Computed values

GGA-PBEsol predicts that In3GaAlP5 (Cm) (at 2 GPa) (remark: doubtful) has a static dielectric constant of 12.7.

GGA-PBEsol predicts that K₂O₃Ti (No. 44) has a static dielectric constant of 12.8.

GGA-PBEsol gives AsI₂O₄Pb₂Sb (No. 38) (remark: doubtful: two programs disagree under PBEsol) a static dielectric constant of 33.1.

As measured, O2Zr (phase not stated) has a static permittivity of 25 (gate dielectric). r²SCAN predicts that O₂Zr (No. 29) ((010)-plane biaxial strain: +1%) has a static dielectric constant of 27.1.

r²SCAN predicts that AuI₂K (No. 194) has a static dielectric constant of 3.7.

r²SCAN predicts that Y6WO12 (R-3) (-1.5% biaxial strain in the (11-20) plane) has a static dielectric constant of 21.5.

r2SCAN+D3(BJ)-ATM predicts that Ba2ZnO2Br2 (C2/m) (on the lattice of Sr2ZnO2Br2) has a static dielectric constant of 8.7.

GGA-PBEsol gives CaO₂ (No. 15) (+1% uniaxial deformation along [010]) a static dielectric constant of 9.7.

r²SCAN predicts that CuLaS₂ (No. 156) has a static dielectric constant of 15.9.

r2SCAN+D4 predicts that HLiTe (No. 40) has a static dielectric constant of 5.4.

GGA-PBEsol predicts that KLiSe (No. 187) has a static dielectric constant of 8.2.

GGA-PBEsol predicts that ordered Ba₀.₈Ca₀.₂Se (No. 166) (+2.25% [0001]/[1-100] shear strain) has a static dielectric constant of 13.8.

r²SCAN gives Li₂S₃Si (No. 36) a static dielectric constant of 6.7.

r²SCAN predicts that K₂Se₃Sn (No. 2) ((001)-plane biaxial strain: -0.5%) has a static dielectric constant of 7.9.

GGA-PBEsol predicts that Cd₂CsKOSe₂ (No. 8) has a static dielectric constant of 12.0.

GGA-PBEsol gives Hf₂S₂Se₄Zr (No. 8) (remark: doubtful) a static dielectric constant of 41.7.

r²SCAN predicts that Na2PbGeTe3Se (Cm) (remark: doubtful) has a static dielectric constant of 24.3.

r²SCAN predicts that GaIn₃S₃Te (No. 6) has a static dielectric constant of 16.1.

r²SCAN predicts that Cu₃S₂TaTe₂ (No. 35) has a static dielectric constant of 7.5.

r2SCAN+D3(BJ) gives ordered Mg₀.₆Zn₀.₄Te (No. 119) a static dielectric constant of 8.4.

GGA-PBEsol gives MgNb2S6 (C2/m) (remark: doubtful) a static dielectric constant of 17.2.

GGA-PBEsol predicts that Br₄K₂RbTl (No. 10) ((001)-plane biaxial strain: +3.6%) has a static dielectric constant of 9.5.

r²SCAN gives C₃Cd₂N₆Zn (No. 12) a static dielectric constant of 13.2.

GGA-PBEsol gives CsRbGeF4Br2 (I-4m2) a static dielectric constant of 5.1.